- Mo [Im-3m, No. 229], freestanding [111]-oriented nanowire, 1.64 nm in diameter,, 37 atoms in one repeat length: PBEsol on rescaled r2SCAN geometries (remark: not checked against measurements) per-atom excess energy E_exc vs. bulk (0 K) 0.771 eV atom⁻¹, surface excess energy based on nominal area at 0 K 3.29 J m⁻²
- IrAl [Pm-3m, No. 221], freestanding [110]-oriented nanowire, 1.84 nm in diameter,, 84 atoms per unit cell, composition Al42Ir42: r2SCAN (remark: not checked against measurements) per-atom excess energy E_exc vs. bulk (0 K) 0.491 eV atom⁻¹, surface excess energy based on nominal area at 0 K 2.70 J m⁻²